Simulation summary

Formula; Symmetry; Method; Result
Sr2Zn2Ga3; C2/m; r2SCAN; E_form -0.36 eV per atom
Ti2MnSi2; P4/mbm; r2SCAN; "volume dependence of the magnetic moment, ∂ln m/∂ln V 1.58; bulk modulus 134 GPa"
KAlGe3O8; Cm, No. 8; r2SCAN; "germanium 4p occupation number per atom 1.0; occupied Ge 4p band center relative to the valence band maximum -4.66 eV; oxygen 2p occupation number per atom 5.0; occupied O 2p band center relative to the valence band maximum -2.71 eV"
TaNbW; Cmcm, No. 63; r2SCAN; "orbital-resolved DOS at EF for Ta 5d (eV⁻¹ per Ta atom) 0.78; orbital-resolved DOS at EF for Nb 4d (eV⁻¹ per Nb atom) 0.77; orbital-resolved DOS at EF for W 5d (eV⁻¹ per W atom) 0.88"
NaHg6F12; R-3, No. 148; r2SCAN; "intraband plasma frequency 2.33 eV; root mean square (RMS) electron velocity on the Fermi surface 6.37 ×10⁵ m/s; product of resistivity and mean free path 59.3 ×10⁻¹⁶ Ω m²; lowest plasma frequency ωp 2.29 eV; maximum plasma frequency 2.35 eV; ρλ product along the best axis 58.9 ×10⁻¹⁶ Ω m²"
LiCo5Al6; Cmmm; r2SCAN; E_form -0.45 eV per atom
YZnSbO; P4/nmm, No. 129; r2SCAN; "shear modulus of elasticity 30.5 GPa; Young modulus 80.4 GPa; negative ratio of transverse to axial strain 0.32; density 6.22 g cm⁻³; bulk modulus 72.5 GPa; universal elastic anisotropy (AU) 1.9"
Sr3BO5; I4/mcm, No. 140; r2SCAN; "real dielectric function ε1(633 nm) 1.8; ε2 at 633 nm 0.52"
Ag2GaSbSe4; I-4, No. 82; HSE06; calculated Eg 1.36 eV
Y2MnRh4P3; P-4m2, No. 115; r2SCAN; total magnetic moment per atom 0.00 μB/atom
C13H18N2O6; P-1, No. 2; r2SCAN+rVV10; volume per atom 8.4 Å3/atom
Ta3O2; Aem2; r2SCAN; "tantalum 5d occupation number per atom 3.6; centre of gravity of the occupied Ta 5d states with respect to the Fermi energy -2.74 eV; oxygen 2p occupation number per atom 4.9; centre of gravity of the occupied O 2p states with respect to the Fermi energy -6.19 eV"